DFT results

compound; symmetry; functional; result
Li2Fe2TiO5; P1; r2SCAN+U shifted to the HSE06 gap; "refractive index for 589 nm light polarised at an angle of 36° to the b-axis 2.45; n at 589 nm along the indicatrix axis 27° from the crystallographic c axis 2.50; refractive index for 589 nm light polarised at an angle of 54° to the b-axis 2.55"
trigonal CsRbPtF6; P-31c, no. 163; r2SCAN shifted to the HSE06 gap; "n(E ⊥ c) at 589 nm 1.52; n (E ∥ c, λ = 589 nm) 1.50"
orthorhombic FeNbO4 (ferric niobate); Pna21, no. 33; r2SCAN+U shifted to the HSE06 gap; "index of refraction for a-polarized light (589 nm) 2.37; refractive index for 589 nm light polarised parallel to the b-axis 2.50; n (E ∥ c, λ = 589 nm) 2.46"
Li2Al2Si4O11(OH)2·H2O; P1; r2SCAN shifted to the HSE06 gap; "refractive index for 589 nm light polarised at an angle of 30° to the b-axis 1.51; refractive index at 589 nm in a direction 36° from the a axis 1.52; n at 589 nm along the indicatrix axis 33° from the crystallographic c axis 1.53"
monoclinic Na2CeCu2S4; C2/m, no. 12; r2SCAN shifted to the HSE06 gap; "n(589 nm, E ⊥ ab) 2.71; refractive index for 589 nm light polarised parallel to the b-axis 2.87; index of refraction for a-polarized light (589 nm) 3.61"
rhombohedral PaOSI; R3m, no. 160; r2SCAN+rVV10 shifted to the HSE06 gap; "n(E ⊥ c) at 589 nm 3.33; n (E ∥ c, λ = 589 nm) 3.15"
monoclinic NaCa2LaS4; P2/m, no. 10; r2SCAN shifted to the HSE06 gap; "refractive index at 589 nm in a direction 40° from the a axis 2.27; refractive index for 589 nm light polarised parallel to the b-axis 2.29; n at 589 nm along the indicatrix axis 22° from the crystallographic c axis 2.35"
EuY3(PO4)4; Cm; r2SCAN shifted to the HSE06 gap; "refractive index for 589 nm light polarised at an angle of 44° to the b-axis 1.67; refractive index for 589 nm light polarised at an angle of 46° to the b-axis 1.67; refractive index at 589 nm in a direction 49° from the a axis 1.77"
AgMgInF6; P42nm; r2SCAN shifted to the HSE06 gap; "n(E ⊥ c) at 589 nm 1.51; n (E ∥ c, λ = 589 nm) 1.53"
monoclinic C7H12AgNO3S; C2, no. 5; r2SCAN+rVV10 shifted to the HSE06 gap; "refractive index at 589 nm in a direction 6° from the a axis 1.67; refractive index for 589 nm light polarised parallel to the b-axis 1.72; refractive index at 589 nm nearly normal to the ab plane 1.73"
monoclinic CsInI4; P21/c, no. 14; r2SCAN+rVV10 shifted to the HSE06 gap; "index of refraction for a-polarized light (589 nm) 2.05; n(589 nm, E ⊥ ab) 2.08; refractive index for 589 nm light polarised parallel to the b-axis 2.08"
orthorhombic C13H14Cl2CoN2; Imm2, no. 44; r2SCAN+rVV10 shifted to the HSE06 gap; "index of refraction for a-polarized light (589 nm) 1.87; refractive index for 589 nm light polarised parallel to the b-axis 1.89; n (E ∥ c, λ = 589 nm) 1.74"
monoclinic BiI2Cl; C2/m, no. 12; r2SCAN+rVV10 shifted to the HSE06 gap; "n at 589 nm along the indicatrix axis 49° from the crystallographic c axis 2.45; refractive index for 589 nm light polarised parallel to the b-axis 2.50; refractive index at 589 nm in a direction 30° from the a axis 2.81"
tetragonal Cs2CdI2Cl2; I4/mmm, no. 139; r2SCAN shifted to the HSE06 gap + SOC; "n(E ⊥ c) at 589 nm 1.86; n (E ∥ c, λ = 589 nm) 1.97"
tetragonal NiCoTeO6; P42nm, no. 102; r2SCAN+U shifted to the HSE06 gap; "n(E ⊥ c) at 589 nm 2.20; n (E ∥ c, λ = 589 nm) 2.40"
Ba3Bi2O; Pbam; r2SCAN shifted to the HSE06 gap + SOC; "index of refraction for a-polarized light (589 nm) 2.85; refractive index for 589 nm light polarised parallel to the b-axis 2.95; n (E ∥ c, λ = 589 nm) 3.24"
triclinic ScSe2; P-1, no. 2; r2SCAN+rVV10 shifted to the HSE06 gap; "refractive index at 589 nm in a direction 41° from the a axis 2.89; n at 589 nm along the indicatrix axis 29° from the crystallographic c axis 3.11; refractive index for 589 nm light polarised at an angle of 43° to the b-axis 4.38"
monoclinic Hg(AsF6)F; P21/c, no. 14; r2SCAN+rVV10 shifted to the HSE06 gap; "refractive index n at 589 nm for polarisation normal to (100) 1.51; refractive index for 589 nm light polarised parallel to the b-axis 1.52; n (E ∥ c, λ = 589 nm) 1.58"
CsTlPbS2; C2/m; r2SCAN+rVV10 shifted to the HSE06 gap; "refractive index at 589 nm nearly normal to the ab plane 2.63; refractive index at 589 nm in a direction 6° from the a axis 2.86; refractive index for 589 nm light polarised parallel to the b-axis 3.21"
orthorhombic RuBr2Cl2; Cmmm, no. 65; r2SCAN+rVV10 shifted to the HSE06 gap; "index of refraction for a-polarized light (589 nm) 3.26; refractive index for 589 nm light polarised parallel to the b-axis 2.76; n (E ∥ c, λ = 589 nm) 3.04"
orthorhombic Cd2GeO4 (cadmium orthogermanate); Fddd, no. 70; r2SCAN shifted to the HSE06 gap; "index of refraction for a-polarized light (589 nm) 2.00; refractive index for 589 nm light polarised parallel to the b-axis 1.99; n (E ∥ c, λ = 589 nm) 2.02"
orthorhombic LaTeBr; Pnma, no. 62; r2SCAN+rVV10 shifted to the HSE06 gap; "index of refraction for a-polarized light (589 nm) 3.21; refractive index for 589 nm light polarised parallel to the b-axis 3.22; n (E ∥ c, λ = 589 nm) 3.00"
orthorhombic C2H14N6O6P2Zn; Fdd2, no. 43; r2SCAN+rVV10 shifted to the HSE06 gap; "index of refraction for a-polarized light (589 nm) 1.57; refractive index for 589 nm light polarised parallel to the b-axis 1.57; n (E ∥ c, λ = 589 nm) 1.58"
monoclinic CaCoF5; C2/m, no. 12; r2SCAN+U shifted to the HSE06 gap; "n (E ∥ c, λ = 589 nm) 1.47; refractive index for 589 nm light polarised parallel to the b-axis 1.51; refractive index n at 589 nm for polarisation normal to (100) 1.57"